Computed values

With r²SCAN, we obtain for YSc3Hf2N6 [C2/m] a bare plasma frequency ωpl of 5.41 eV, an rms band velocity at the Fermi level of 8.57 ×10⁵ m/s, a ρ0λ product of 14.8 ×10⁻¹⁶ Ω m², a smallest principal plasma frequency of 5.25 eV, a ħω_p (max) of 5.51 eV and a product of resistivity and electron mean free path along the most favourable axis of 14.0 ×10⁻¹⁶ Ω m².

With r²SCAN, we obtain for Cr2 Mo1 V1 [F-43m] a bare plasma frequency ωpl of 5.24 eV, an rms band velocity at the Fermi level of 3.96 ×10⁵ m/s, a ρ0λ product of 8.28 ×10⁻¹⁶ Ω m² and a spin polarization of the current of 7 %.

Calculations on Au2 Ba2 Sr3 [C2/m] with r²SCAN yield a bare plasma frequency ωpl of 2.15 eV, an rms band velocity at the Fermi level of 3.21 ×10⁵ m/s, a ρ0λ product of 36.5 ×10⁻¹⁶ Ω m², a smallest principal plasma frequency of 1.99 eV, a ħω_p (max) of 2.25 eV and a product of resistivity and electron mean free path along the most favourable axis of 34.6 ×10⁻¹⁶ Ω m².

With r²SCAN, we obtain for RhPt3Sn2 [Pmc21] a bare plasma frequency ωpl of 3.53 eV, an rms band velocity at the Fermi level of 5.00 ×10⁵ m/s, a ρ0λ product of 21.0 ×10⁻¹⁶ Ω m², a smallest principal plasma frequency of 2.77 eV, a ħω_p (max) of 3.89 eV and a product of resistivity and electron mean free path along the most favourable axis of 16.6 ×10⁻¹⁶ Ω m².

Calculations on Ir5 Si1 Ti2 [Pbam] with r²SCAN yield a bare plasma frequency ωpl of 2.75 eV, an rms band velocity at the Fermi level of 4.09 ×10⁵ m/s, a ρ0λ product of 27.4 ×10⁻¹⁶ Ω m², a smallest principal plasma frequency of 2.13 eV, a ħω_p (max) of 3.54 eV and a product of resistivity and electron mean free path along the most favourable axis of 16.8 ×10⁻¹⁶ Ω m².

With r²SCAN, we obtain for Ni21Ge2B6 [Fm-3m] a bare plasma frequency ωpl of 2.98 eV, an rms band velocity at the Fermi level of 2.50 ×10⁵ m/s, a ρ0λ product of 15.4 ×10⁻¹⁶ Ω m² and a spin polarization of the current of 9 %.

Calculations on Ga1 Pd1 Sc2 [Pmma] with r²SCAN yield a bare plasma frequency ωpl of 3.96 eV, an rms band velocity at the Fermi level of 4.77 ×10⁵ m/s, a ρ0λ product of 15.8 ×10⁻¹⁶ Ω m², a smallest principal plasma frequency of 2.32 eV, a ħω_p (max) of 4.79 eV and a product of resistivity and electron mean free path along the most favourable axis of 11.6 ×10⁻¹⁶ Ω m².

With r²SCAN, we obtain for Pd2Cu2Sb [R-3m] a bare plasma frequency ωpl of 6.77 eV, an rms band velocity at the Fermi level of 8.74 ×10⁵ m/s, a ρ0λ product of 9.65 ×10⁻¹⁶ Ω m², a smallest principal plasma frequency of 5.70 eV, a ħω_p (max) of 7.25 eV and a product of resistivity and electron mean free path along the most favourable axis of 8.58 ×10⁻¹⁶ Ω m².

With r²SCAN, we obtain for Cu3 Pt1 [I4/mmm] a bare plasma frequency ωpl of 5.48 eV, an rms band velocity at the Fermi level of 7.10 ×10⁵ m/s, a ρ0λ product of 12.9 ×10⁻¹⁶ Ω m², a smallest principal plasma frequency of 5.26 eV, a ħω_p (max) of 5.59 eV and a product of resistivity and electron mean free path along the most favourable axis of 12.5 ×10⁻¹⁶ Ω m².

Calculations on Au1 Co6 Y12 [Im-3] with r²SCAN yield a bare plasma frequency ωpl of 1.54 eV, an rms band velocity at the Fermi level of 1.59 ×10⁵ m/s, a ρ0λ product of 38.0 ×10⁻¹⁶ Ω m² and a spin polarization of the current of -5 %.

With r²SCAN, we obtain for Bi1 O4 Pt2 [I4_1/a] a bare plasma frequency ωpl of 2.49 eV, an rms band velocity at the Fermi level of 3.20 ×10⁵ m/s, a ρ0λ product of 31.6 ×10⁻¹⁶ Ω m², a smallest principal plasma frequency of 0.63 eV, a ħω_p (max) of 3.02 eV and a product of resistivity and electron mean free path along the most favourable axis of 22.6 ×10⁻¹⁶ Ω m².

With r²SCAN, we obtain for Nb2 Rh1 Ti5 [Fmm2] a bare plasma frequency ωpl of 4.47 eV, an rms band velocity at the Fermi level of 3.08 ×10⁵ m/s, a ρ0λ product of 8.72 ×10⁻¹⁶ Ω m², a smallest principal plasma frequency of 4.14 eV, a ħω_p (max) of 4.63 eV and a product of resistivity and electron mean free path along the most favourable axis of 7.81 ×10⁻¹⁶ Ω m².

With r²SCAN, we obtain for Ag3 Al4 Ca2 Sn1 [P-4m2] a bare plasma frequency ωpl of 5.06 eV, an rms band velocity at the Fermi level of 7.50 ×10⁵ m/s, a ρ0λ product of 15.0 ×10⁻¹⁶ Ω m², a smallest principal plasma frequency of 4.13 eV, a ħω_p (max) of 5.46 eV and a product of resistivity and electron mean free path along the most favourable axis of 12.9 ×10⁻¹⁶ Ω m².

Calculations on Cs1 Mg4 Pb2 [R-3m] with r²SCAN yield a bare plasma frequency ωpl of 2.69 eV, an rms band velocity at the Fermi level of 5.35 ×10⁵ m/s, a ρ0λ product of 39.7 ×10⁻¹⁶ Ω m², a smallest principal plasma frequency of 0.70 eV, a ħω_p (max) of 3.26 eV and a product of resistivity and electron mean free path along the most favourable axis of 27.5 ×10⁻¹⁶ Ω m².

Calculations on Al2 Co1 Cu1 Ir2 Zr2 [P-4m2] with r²SCAN yield a bare plasma frequency ωpl of 3.70 eV, an rms band velocity at the Fermi level of 4.12 ×10⁵ m/s, a ρ0λ product of 15.2 ×10⁻¹⁶ Ω m², a smallest principal plasma frequency of 3.67 eV, a ħω_p (max) of 3.71 eV and a product of resistivity and electron mean free path along the most favourable axis of 15.1 ×10⁻¹⁶ Ω m².

Calculations on Al1 Pd4 Sc3 [I4/mmm] with r²SCAN yield a bare plasma frequency ωpl of 4.95 eV, an rms band velocity at the Fermi level of 5.38 ×10⁵ m/s, a ρ0λ product of 11.4 ×10⁻¹⁶ Ω m², a smallest principal plasma frequency of 4.80 eV, a ħω_p (max) of 5.02 eV and a product of resistivity and electron mean free path along the most favourable axis of 11.3 ×10⁻¹⁶ Ω m².

Calculations on Ag1 Al3 Ga4 La2 [P-4m2] with r²SCAN yield a bare plasma frequency ωpl of 3.33 eV, an rms band velocity at the Fermi level of 5.69 ×10⁵ m/s, a ρ0λ product of 28.1 ×10⁻¹⁶ Ω m², a smallest principal plasma frequency of 2.05 eV, a ħω_p (max) of 3.82 eV and a product of resistivity and electron mean free path along the most favourable axis of 22.5 ×10⁻¹⁶ Ω m².

With r²SCAN, we obtain for Ga4 Ru2 Sc3 [C2/m] a bare plasma frequency ωpl of 2.66 eV, an rms band velocity at the Fermi level of 3.84 ×10⁵ m/s, a ρ0λ product of 28.0 ×10⁻¹⁶ Ω m², a smallest principal plasma frequency of 2.00 eV, a ħω_p (max) of 3.15 eV and a product of resistivity and electron mean free path along the most favourable axis of 21.6 ×10⁻¹⁶ Ω m².

Calculations on Ni4 Y3 Zn2 [Amm2] with r²SCAN yield a bare plasma frequency ωpl of 3.91 eV, an rms band velocity at the Fermi level of 3.78 ×10⁵ m/s, a ρ0λ product of 12.9 ×10⁻¹⁶ Ω m², a smallest principal plasma frequency of 3.50 eV, a ħω_p (max) of 4.36 eV and a product of resistivity and electron mean free path along the most favourable axis of 9.93 ×10⁻¹⁶ Ω m².

Calculations on Y4GaTeSe2 [P2/m] with r²SCAN+rVV10 yield a bare plasma frequency ωpl of 3.53 eV, an rms band velocity at the Fermi level of 5.50 ×10⁵ m/s, a ρ0λ product of 23.3 ×10⁻¹⁶ Ω m², a smallest principal plasma frequency of 3.07 eV, a ħω_p (max) of 3.82 eV and a product of resistivity and electron mean free path along the most favourable axis of 18.9 ×10⁻¹⁶ Ω m².

Calculations on Pd1 Pt2 Sn4 [R-3m] with r²SCAN yield a bare plasma frequency ωpl of 6.21 eV, an rms band velocity at the Fermi level of 10.2 ×10⁵ m/s, a ρ0λ product of 13.2 ×10⁻¹⁶ Ω m², a smallest principal plasma frequency of 4.40 eV, a ħω_p (max) of 6.94 eV and a product of resistivity and electron mean free path along the most favourable axis of 10.6 ×10⁻¹⁶ Ω m².

With r²SCAN, we obtain for La2 Rh3 [Cmce] a bare plasma frequency ωpl of 2.91 eV, an rms band velocity at the Fermi level of 2.73 ×10⁵ m/s, a ρ0λ product of 18.0 ×10⁻¹⁶ Ω m², a smallest principal plasma frequency of 1.91 eV, a ħω_p (max) of 3.32 eV and a product of resistivity and electron mean free path along the most favourable axis of 12.9 ×10⁻¹⁶ Ω m².

With r²SCAN, we obtain for Fe1 Ni5 [C2/m] a bare plasma frequency ωpl of 6.12 eV, an rms band velocity at the Fermi level of 4.41 ×10⁵ m/s, a ρ0λ product of 8.19 ×10⁻¹⁶ Ω m², a smallest principal plasma frequency of 6.00 eV, a ħω_p (max) of 6.21 eV and a product of resistivity and electron mean free path along the most favourable axis of 7.72 ×10⁻¹⁶ Ω m².

With r²SCAN, we obtain for H1 Tc2 [P-3m1] a bare plasma frequency ωpl of 6.43 eV, an rms band velocity at the Fermi level of 5.53 ×10⁵ m/s, a ρ0λ product of 6.83 ×10⁻¹⁶ Ω m², a smallest principal plasma frequency of 6.31 eV, a ħω_p (max) of 6.66 eV and a product of resistivity and electron mean free path along the most favourable axis of 6.00 ×10⁻¹⁶ Ω m².

With r²SCAN+rVV10, we obtain for Al2 Ca1 Sb4 Sr2 [C2/m] a bare plasma frequency ωpl of 0.27 eV, an rms band velocity at the Fermi level of 2.25 ×10⁵ m/s, a smallest principal plasma frequency of 0.15 eV and a ħω_p (max) of 0.35 eV.

With r²SCAN, we obtain for PuNi3-type ThFe3 [R-3m] a bare plasma frequency ωpl of 2.92 eV, an rms band velocity at the Fermi level of 2.43 ×10⁵ m/s, a ρ0λ product of 15.9 ×10⁻¹⁶ Ω m², a smallest principal plasma frequency of 2.84 eV, a ħω_p (max) of 3.06 eV and a product of resistivity and electron mean free path along the most favourable axis of 15.4 ×10⁻¹⁶ Ω m².

Calculations on ordered Fe7Ga0.5Al0.5 [Cmmm] with r²SCAN yield a bare plasma frequency ωpl of 5.10 eV, an rms band velocity at the Fermi level of 4.71 ×10⁵ m/s, a ρ0λ product of 11.0 ×10⁻¹⁶ Ω m², a smallest principal plasma frequency of 4.82 eV, a ħω_p (max) of 5.41 eV and a product of resistivity and electron mean free path along the most favourable axis of 9.19 ×10⁻¹⁶ Ω m².

With r²SCAN, we obtain for Pt2 Y3 Zn1 [P4/mmm] a bare plasma frequency ωpl of 4.73 eV, an rms band velocity at the Fermi level of 5.79 ×10⁵ m/s, a ρ0λ product of 13.4 ×10⁻¹⁶ Ω m², a smallest principal plasma frequency of 2.95 eV, a ħω_p (max) of 5.40 eV and a product of resistivity and electron mean free path along the most favourable axis of 10.4 ×10⁻¹⁶ Ω m².

Calculations on Ba2 Pd1 Se5 Zr1 [Cmc2_1] with r²SCAN+rVV10 yield a bare plasma frequency ωpl of 1.61 eV, an rms band velocity at the Fermi level of 2.78 ×10⁵ m/s, a ρ0λ product of 54.5 ×10⁻¹⁶ Ω m², a smallest principal plasma frequency of 0.52 eV, a ħω_p (max) of 2.63 eV and a product of resistivity and electron mean free path along the most favourable axis of 20.5 ×10⁻¹⁶ Ω m².

Calculations on Al1 Cu1 Hf1 [Amm2] with r²SCAN yield a bare plasma frequency ωpl of 2.93 eV, an rms band velocity at the Fermi level of 3.08 ×10⁵ m/s, a ρ0λ product of 19.2 ×10⁻¹⁶ Ω m², a smallest principal plasma frequency of 2.89 eV, a ħω_p (max) of 3.00 eV and a product of resistivity and electron mean free path along the most favourable axis of 18.4 ×10⁻¹⁶ Ω m².

Calculations on Hf1 Nb1 Zr3 [P-1] with r²SCAN yield a bare plasma frequency ωpl of 2.74 eV, an rms band velocity at the Fermi level of 2.31 ×10⁵ m/s, a ρ0λ product of 16.6 ×10⁻¹⁶ Ω m², a smallest principal plasma frequency of 2.41 eV, a ħω_p (max) of 3.05 eV and a product of resistivity and electron mean free path along the most favourable axis of 14.3 ×10⁻¹⁶ Ω m².

With r²SCAN, we obtain for Ba3 In2 Mg1 [P4/mmm] a bare plasma frequency ωpl of 3.40 eV, an rms band velocity at the Fermi level of 4.72 ×10⁵ m/s, a ρ0λ product of 21.4 ×10⁻¹⁶ Ω m², a smallest principal plasma frequency of 2.83 eV, a ħω_p (max) of 3.65 eV and a product of resistivity and electron mean free path along the most favourable axis of 18.7 ×10⁻¹⁶ Ω m².